DFT results

Task: estimate the PBEsol result for GaO8PV2 in C2/m, monoclinic (at the lattice parameters of AlGaV2O8).
Answer: magnetic moment per atom 0.17 Bohr magnetons per atom

Task: estimate the LAK result for GeInSbTe3 in P3m1, trigonal (remark: doubtful: it relaxed to a cell whose proportions differ from the given one's by over 8%).
Answer: V/N 35.5 Å3/atom

Task: estimate the r2SCAN result for AgCo2Sc in P4/mmm, tetragonal (remark: without LO-TO splitting).
Answer: maximum zone-center phonon frequency (no LO-TO splitting) 273 cm-1

Task: estimate the r2SCAN result for AlAuS2 in R-3m, rhombohedral.
Answer: hole conductivity effective mass (directional harmonic mean) 0.624 m_e

Q: What does HSE06+D3 give for Br3F in Cmc2_1, orthorhombic (remark: without LO-TO splitting)?
A: The maximum zone-center phonon frequency (no LO-TO splitting) is 535 cm-1.

Task: estimate the DD-RSH-CAM result for tetragonal potassium metaniobate.
Answer: computed energy gap 4.00 eV

Task: estimate the SOGGA result for Al2Cd in Fm-3m, cubic (remark: without LO-TO splitting).
Answer: maximum zone-center phonon frequency (no LO-TO splitting) 217 cm-1

Task: estimate the mTASK result for Cd3Mg3O8Zn2 in P4mm, tetragonal.
Answer: computed energy gap 1.25 eV

Q: What does r2SCAN give for Cd3Hg3Se2Te4 in Cm, monoclinic (remark: doubtful: the gap is so narrow that the bands may be inverted)?
A: The electron effective mass is 0.03 m_e.

Task: estimate the PBEsol+DMFT result for cubic titanium(IV) carbide.
Answer: maximum PM-phase persistent d-shell moment 0.028 μ_B, largest instantaneous d-electron local moment 1.484 μ_B and quasiparticle mass renormalization 1.038

Task: estimate the GLLB-SC result for Y2Ge2O7 (yttrium digermanate) in C2/m, monoclinic (ε_biax = +2% in the (001) plane).
Answer: computed smallest valence-to-conduction band gap at the same k-point 7.203 eV

Task: estimate the DD-RSH-CAM result for Au2Ga2SSe3 in C2.
Answer: computed energy gap 1.52 eV

Task: estimate the PET-OMAD-S (machine-learned potential) result for AlBGa2N4 in P-42m, tetragonal.
Answer: polycrystalline shear modulus in the Voigt-Reuss-Hill approximation 136.8 GPa, Hill Young's modulus EH 340.4 GPa, second-order elastic constant C11 356.8 GPa, second-order elastic constant C12 157.0 GPa, second-order elastic constant C13 160.9 GPa and second-order elastic constant C33 322.0 GPa

Task: estimate the r2SCAN result for Cu2Se3Si in Imm2, orthorhombic.
Answer: V/N 20.7 Å3/atom

Task: estimate the r2SCAN result for CoNiPt in Imm2, orthorhombic.
Answer: V/N 12.4 Å3/atom

Task: estimate the BEEF-vdW result for Rb2CdZnBi2 in P-6m2.
Answer: B0 17 GPa

Q: What does PBEsol give for Au2PtZn in I-4m2, tetragonal?
A: The lowest q = 0 optical phonon frequency ν_opt (minus sign if imaginary) is 85.45 cm-1.

Q: What does PBEsol give for AgSO4 (silver(II) sulphate) in P-1, triclinic (ε_biax = +1.5% in the (010) plane)?
A: The mean density of states in a window of roughly ±0.4 eV centred on EF is 0.312 states/eV per atom, the strain energy per atom is 0.631 meV/atom and the average in-plane normal stress (+ tensile, − compressive) is 0.477 GPa.

Q: What does r2SCAN give for Al4NiRu3 in Pmmm, orthorhombic?
A: The electron-phonon coupling constant λ is 0.234 and the average distance an electron travels between collisions at 300 K is 14.08 nm.

Q: What does MS-B86bl give for Ca2ZrMnO6 in Fm-3m (remark: not the ground state)?
A: The V/N is 12.2 Å3/atom.

Task: estimate the DD-r2SCANH result for InS3Si in P-31m, trigonal (ε_biax = +1% in the (0001) plane).
Answer: computed smallest valence-to-conduction band gap at the same k-point 3.291 eV

Q: What does PBEsol give for Al2Fe3Sn in P4/mmm, tetragonal (at the lattice parameters of Fe3GaAl2)?
A: The mean distance to the closest neighbouring atom is 2.447 Å and the average distance from the Sn site to its 8 nearest neighbors is 2.543 Å.

Task: estimate the r2SCAN result for Hf3P4 in R-3m, rhombohedral.
Answer: lowest q = 0 optical phonon frequency ν_opt (minus sign if imaginary) -32.67 cm-1

As measured, AlSb (zincblende, F-43m) has a band gap of 1.62 eV.
Q: What does N12-SX give for wurtzite aluminium antimonide in P6_3mc, hexagonal?
A: The computed energy gap is 1.71 eV.